First-principles data

We ran SOGGA11-X on a substitutional P impurity at the N site (P_N) (site 2 of 8) in In3GaAl4N8 (P3m1) (1 out of 32) and found that its calculated max. energy gap near EF is 2.962 eV and its calculated ε(lowest unoccupied) − ε(highest occupied) is 2.962 eV. We ran vdW-DF3-opt2 on YAgS2 (P2/m) and found that its calculated max. energy gap near EF is 1.780 eV and its calculated ε(lowest unoccupied) − ε(highest occupied) is 1.780 eV. When a substitutional Ge impurity at the Si site (Ge_Si) in barium metasilicate (P2_12_12_1) (25% Ge-doped) is calculated with TPSSh, the calculated max. energy gap near EF is 5.493 eV and the calculated ε(lowest unoccupied) − ε(highest occupied) is 5.493 eV. When a neutral In vacancy in Cs2InF5 (P4/mmm) (32-atom cell) is calculated with DD-r²SCANH (remark: doubtful), the calculated max. energy gap near EF is 3.415 eV. When a substitutional Cd impurity at the Mn site (Cd_Mn) (site 2 of 2) in CaMn2SnO6 (R3) (1 out of 8) is calculated with HSE06, the calculated max. energy gap near EF is 2.220 eV, the calculated ε(lowest unoccupied) − ε(highest occupied) is 2.220 eV, the net spin magnetization integrated over the cell is 27 μ_B and the largest single-site spin moment (m_max) is 4.327 μ_B. When a substitutional S impurity at the Te site (S_Te) (site 1 of 4) in Cd7Se3Te4 (R3m) (1 out of 12) is calculated with MS1, the calculated max. energy gap near EF is 0.478 eV and the calculated ε(lowest unoccupied) − ε(highest occupied) is 0.478 eV. We ran r2SCAN on a substitutional In impurity at the Ga site (In_Ga) in GaAl3As3Sb (Amm2) (12.5% In-doped) and found that its calculated max. energy gap near EF is 0.590 eV and its calculated ε(lowest unoccupied) − ε(highest occupied) is 0.590 eV. We ran HSE12 on a substitutional S impurity at the O site (S_O) (2-fold site) in CaIn2As2O7 (R32) (14.3% S-doped) and found that its calculated max. energy gap near EF is 3.437 eV and its calculated ε(lowest unoccupied) − ε(highest occupied) is 3.437 eV. When a substitutional N impurity at the O site (N_O) (site 3 of 3) in KLaTi2O6 (P4/mmm) (16.7% N-doped) is calculated with AM05, the calculated max. energy gap near EF is 1.046 eV and the calculated ε(lowest unoccupied) − ε(highest occupied) is 0.000 eV. When a neutral Ga-on-P antisite (Ga_P) (next to 4 Ga) in InGa2Al3P6 (P3m1) (supercell of 48 atoms) is calculated with OFR2 (remark: doubtful), the calculated max. energy gap near EF is 0.529 eV. When Bi substituting for Ge in ZnGeO3 (Pnma) (1 in 8) is calculated with PBEsol, the calculated max. energy gap near EF is 1.029 eV and the calculated ε(lowest unoccupied) − ε(highest occupied) is 0.000 eV. When In4Ga2As5Sb (P2) is calculated with HSE06, the calculated max. energy gap near EF is 0.398 eV and the calculated ε(lowest unoccupied) − ε(highest occupied) is 0.398 eV.